Calculated properties

We ran PBE0 on Cl<sub>6</sub>CsMg<sub>2</sub>Tl (space group P-6m2, no. 187) (remark: doubtful: it includes the strain energy of another functional's geometry) and found that its energy of mixing ΔE<sub>mix</sub> (reference states: CsMgCl<sub>3</sub> and TlMgCl<sub>3</sub>, both in space group P63/mmc) is 3.023 meV atom⁻¹.

We ran PBE on an ordered Zr<sub>0.5</sub>Ti<sub>0.5</sub>N(010) slab (space group Pmmn, no. 59) (thickness t = 6.7 Å) and found that its E<sub>surf</sub> is 1.2 J m-2.

We ran r2SCAN+D3(BJ)-ATM on a h-Al<sub>2</sub>Ti(100) slab (thickness t = 3.9 Å) and found that its calculated energy band gap is 0.0 eV.

Measurements on O2Si (quartz, P3121) find a mean surface energy of 0.78 J/m² (powder). When an α-quartz O<sub>2</sub>Si(0001) slab (space group P3<sub>2</sub>21, no. 154) (thickness t = 9.1 Å) is calculated with PBEsol+D3 (remark: doubtful: it includes the strain energy of another functional's geometry), the E<sub>surf</sub> is 2.4 J m-2.

When the (111) surface of Ru (space group Fm-3m) (11.0 Å film) is calculated with PBE, the E<sub>surf</sub> is 2.3 J m-2.

We ran PBEsol on a FePt(11-20) slab (space group R-3m, no. 166) (thickness t = 8.1 Å) and found that its work function is 4.9 eV.

We ran PBEsol on a kagome FeGe(10-10) slab (thickness t = 7.1 Å) and found that its mean nearest-neighbour distance is 2.394 Å, its slab thickness between the outermost nuclei is 5.444 Å and its shortest interatomic distance is 2.379 Å.

When a CsF<sub>6</sub>Sb(11-20) slab (space group R-3, no. 148) (thickness t = 7.6 Å) is calculated with r2SCAN, the valence band maximum below the vacuum level is 10.0 eV.